Computed values

compound; space group; functional; E_f [eV/atom]
orthorhombic CaCuLaSeTe2; Cmcm; r2SCAN+rVV10; -1.5